Simulation summary

Calculations on CaTeO4 (I41/a) with DFT-r2SCAN yield an electron density of states mass of 0.48 m_e, an effective density of conduction states at 300 K of 8.3e+18 per cm³, a distance to the next conduction band of 2.00 eV, a hole mass of 6.5 m_e, a hole density of states mass of 15 m_e and an effective density of valence states at 300 K of 1.5e+21 per cm³.
With r²SCAN+U, we obtain for ScHfV₂O₆ (P1) an electron density of states mass of 28 m_e, an effective density of conduction states at 300 K of 3.7e+21 per cm³, a distance to the next conduction band of its spin of 1.00 eV, a hole mass of 12 m_e, a hole density of states mass of 11 m_e and an effective density of valence states at 300 K of 8.9e+20 per cm³.
With r²SCAN+U, we obtain for Cs₂SrCoF₆ (Fm-3m) an electron density of states mass of 9.2 m_e, an effective density of conduction states at 300 K of 7e+20 per cm³, a distance to the next conduction band of its spin of 1.03 eV, a distance to the conduction bottom of the other spin of 1.12 eV, a hole density of states mass of 32 m_e and an effective density of valence states at 300 K of 4.5e+21 per cm³.
With r²SCAN+rVV10, we obtain for RbNa₂SbS₄ (I-42m) an electron density of states mass of 1.0 m_e, an effective density of conduction states at 300 K of 2.6e+19 per cm³, a distance to the next conduction band of 1.85 eV, a hole mass of 2.5 m_e, a hole density of states mass of 5.0 m_e and an effective density of valence states at 300 K of 2.8e+20 per cm³.
Calculations on KHgMnCl5 (C2/c) with r²SCAN+U+rVV10 yield an electron density of states mass of 0.72 m_e, an effective density of conduction states at 300 K of 1.5e+19 per cm³, a distance to the next conduction band of its spin of 0.32 eV, a hole mass of 3.7 m_e, a hole density of states mass of 4.2 m_e and an effective density of valence states at 300 K of 2.2e+20 per cm³.
Calculations on P₂Se (Pm) with r²SCAN+rVV10 yield an electron density of states mass of 1.1 m_e, an effective density of conduction states at 300 K of 2.8e+19 per cm³, a distance to the next conduction band of 0.94 eV, a hole mass of 0.91 m_e, a hole density of states mass of 2.0 m_e and an effective density of valence states at 300 K of 7.1e+19 per cm³.
With r²SCAN+U, we obtain for Ca₂MnTaO₆ (P2₁/c) an electron density of states mass of 0.72 m_e, an effective density of conduction states at 300 K of 1.5e+19 per cm³, a distance to the next conduction band of its spin of 0.25 eV, a hole mass of 0.95 m_e, a hole density of states mass of 2.8 m_e and an effective density of valence states at 300 K of 1.2e+20 per cm³.
Calculations on KTlOs₂O₈ (C2/m) with DFT-r2SCAN yield an electron density of states mass of 11 m_e, an effective density of conduction states at 300 K of 9.6e+20 per cm³, a distance to the next conduction band of its spin of 0.25 eV, a hole mass of 21 m_e, a hole density of states mass of 19 m_e and an effective density of valence states at 300 K of 2e+21 per cm³.
Calculations on SrSn4Se5 (Immm) with r²SCAN+rVV10 yield an electron density of states mass of 0.41 m_e, an effective density of conduction states at 300 K of 6.6e+18 per cm³, a distance to the next conduction band of 0.12 eV, a hole mass of 0.12 m_e, a hole density of states mass of 0.21 m_e and an effective density of valence states at 300 K of 2.4e+18 per cm³.
Calculations on PbWF₅ (C2/c) with r²SCAN+U yield an electron density of states mass of 1.1 m_e, an effective density of conduction states at 300 K of 2.9e+19 per cm³, a distance to the next conduction band of its spin of 0.28 eV, a hole mass of 28 m_e, a hole density of states mass of 16 m_e and an effective density of valence states at 300 K of 1.7e+21 per cm³.
Calculations on MnZrO₃ (R-3) with r²SCAN+U yield an electron density of states mass of 8.9 m_e, an effective density of conduction states at 300 K of 6.6e+20 per cm³, a distance to the next conduction band of its spin of 0.14 eV, a hole mass of 5.6 m_e, a hole density of states mass of 18 m_e and an effective density of valence states at 300 K of 1.8e+21 per cm³.
With r²SCAN+rVV10, we obtain for Cs2AgPuBr6 (Fm-3m) an electron density of states mass of 8.1 m_e, an effective density of conduction states at 300 K of 5.8e+20 per cm³, a distance to the next conduction band of its spin of 0.00 eV, a hole density of states mass of 23 m_e, an effective density of valence states at 300 K of 2.7e+21 per cm³ and a distance to the next valence band of its spin of 0.18 eV.
With DFT-r2SCAN, we obtain for Rb₂AgGaF₆ (Fm-3m) an electron density of states mass of 0.48 m_e, an effective density of conduction states at 300 K of 8.3e+18 per cm³, a distance to the next conduction band of 4.26 eV, a hole mass of 2.9 m_e, a hole density of states mass of 13 m_e and an effective density of valence states at 300 K of 1.2e+21 per cm³.
Calculations on Lu₂TiO₅ (C2/c) with DFT-r2SCAN yield an electron density of states mass of 7.4 m_e, an effective density of conduction states at 300 K of 5.1e+20 per cm³, a distance to the next conduction band of 0.07 eV, a hole mass of 3.5 m_e, a hole density of states mass of 5.5 m_e and an effective density of valence states at 300 K of 3.3e+20 per cm³.
Calculations on Ba2HgSn (Fm-3m) with DFT-r2SCAN yield an electron density of states mass of 0.87 m_e, an effective density of conduction states at 300 K of 2e+19 per cm³, a distance to the next conduction band of 0.72 eV, a hole mass of 0.14 m_e, a hole density of states mass of 0.88 m_e and an effective density of valence states at 300 K of 2.1e+19 per cm³.
Calculations on Sr₂VMoO₆ (Cmmm) with r²SCAN+U yield an electron density of states mass of 5.1 m_e, an effective density of conduction states at 300 K of 2.9e+20 per cm³, a distance to the next conduction band of its spin of 0.03 eV, a distance to the conduction bottom of the other spin of 0.02 eV, a hole mass of 1.5 m_e and a hole density of states mass of 1.9 m_e.
With r²SCAN+rVV10, we obtain for C12H10Cl2HgN4O2 (P2/c) an electron density of states mass of 4.4 m_e, an effective density of conduction states at 300 K of 2.3e+20 per cm³, a distance to the next conduction band of 0.00 eV, a hole mass of 9.4 m_e, a hole density of states mass of 6.0 m_e and an effective density of valence states at 300 K of 3.7e+20 per cm³.
Calculations on Cs3SmSb2O6 (P-3m1) with DFT-r2SCAN yield an electron density of states mass of 4.6 m_e, an effective density of conduction states at 300 K of 2.5e+20 per cm³, a distance to the next conduction band of 0.00 eV, a hole mass of 1.3 m_e, a hole density of states mass of 1.2 m_e and an effective density of valence states at 300 K of 3.4e+19 per cm³.
With r²SCAN+rVV10, we obtain for Rb₂PbI₂Br₂ (I4/mmm) an electron density of states mass of 0.75 m_e, an effective density of conduction states at 300 K of 1.6e+19 per cm³, a distance to the next conduction band of 0.00 eV, a hole mass of 0.35 m_e, a hole density of states mass of 1.0 m_e and an effective density of valence states at 300 K of 2.5e+19 per cm³.
Calculations on InGa₂AlO₆ (C2/c) with DFT-r2SCAN yield an electron density of states mass of 0.29 m_e, an effective density of conduction states at 300 K of 3.9e+18 per cm³, a distance to the next conduction band of 3.36 eV, a hole mass of 2.3 m_e, a hole density of states mass of 5.9 m_e and an effective density of valence states at 300 K of 3.6e+20 per cm³.
With r²SCAN+rVV10, we obtain for CsCoS₂ (C2/m) an electron density of states mass of 3.5 m_e, an effective density of conduction states at 300 K of 1.6e+20 per cm³, a distance to the next conduction band of its spin of 0.00 eV, a hole mass of 2.5 m_e, a hole density of states mass of 4.9 m_e and an effective density of valence states at 300 K of 2.7e+20 per cm³.
With DFT-r2SCAN, we obtain for K5BiO5 (C2) an electron density of states mass of 0.55 m_e, an effective density of conduction states at 300 K of 1e+19 per cm³, a distance to the next conduction band of 1.83 eV, a hole mass of 5.0 m_e, a hole density of states mass of 12 m_e and an effective density of valence states at 300 K of 1e+21 per cm³.
With DFT-r2SCAN, we obtain for Ba₃CdSb₂O₉ (P-3m1) an electron density of states mass of 0.22 m_e, an effective density of conduction states at 300 K of 2.5e+18 per cm³, a distance to the next conduction band of 4.31 eV, a hole mass of 2.3 m_e, a hole density of states mass of 6.3 m_e and an effective density of valence states at 300 K of 4e+20 per cm³.
With r²SCAN+rVV10, we obtain for As₂Se₂S (R-3m) an electron density of states mass of 0.20 m_e, an effective density of conduction states at 300 K of 2.2e+18 per cm³, a distance to the next conduction band of 0.28 eV, a hole mass of 0.42 m_e, a hole density of states mass of 0.80 m_e and an effective density of valence states at 300 K of 1.8e+19 per cm³.